First-principles data

Compound & Symmetry & Theory & Formation energy per atom [eV/atom] \\
\hline
B$_4$ReV$_3$ & Pmm2 & DFT-PBE & -0.72 \\
CrMn$_4$S$_5$ & Cmc2$_1$ & DFT-r2SCAN & -1.01 \\
F$_6$HgZr & I4$_1$/amd & DFT-r2SCAN & -3.08 \\
Ta2OsRh & P4/mmm & DFT-PBE & -0.34 \\
UPtAs & P63/mmc & DFT-r2SCAN & -1.00 \\
Pa$_2$Sb$_3$U$_2$ & P$\bar{4}$m2 & DFT-PBE & 0.04 \\
CuLi$_2$P & P6$_3$/mmc & HSEsol & -0.65 \\
CuGa$_2$GdNiZn & Cmcm & r²SCAN+rVV10 & -0.38 \\
BLi$_3$S$_3$ & R3m & DFT-r2SCAN & -1.15 \\
NaAuSb & Cmcm & DFT-r2SCAN & -0.39 \\
LiMoF4 & Cmmm & DFT-r2SCAN & -2.76 \\
AuCeIn & P$\bar{6}$2m & DFT-PBE & -0.63 \\
Li3CuS2 & Ibam & DFT-r2SCAN & -1.16 \\
monoclinic MnS$_4$Sb$_2$ & - & r²SCAN+rVV10 & -0.47 \\
Cs$_2$F$_4$Mg & I4/mmm & r²SCAN0 & -3.40 \\
C2SbH7 & Pmn21 & r²SCAN+D4 & -0.04 \\
AgO$_5$Se$_2$ & C2/c & PBE+D3 & -0.54 \\
Li$_3$S$_4$Ta & P$\bar{4}$3m & DFT-HSE06 & -1.30 \\
HfMoO4(TeO3) & P1 & r²SCAN+D4 & -2.31 \\
BaGa$_2$Te$_4$ & I$\bar{4}$ & r²SCAN+rVV10 & -0.87 \\
ordered Ba$_{0.75}$Sr$_{0.25}$CoO$_3$ & Pmm2 & r²SCAN+U & -1.94 \\
Eu$_2$S$_4$Si & P2$_1$ & DFT-r2SCAN & -1.77 \\
Bi$_2$F$_4$FeO$_2$ & P2$_1$/c & r²SCAN+U & -2.18 \\
Cs3RbTe4 & Pmc21 & r²SCAN+rVV10 & -1.08 \\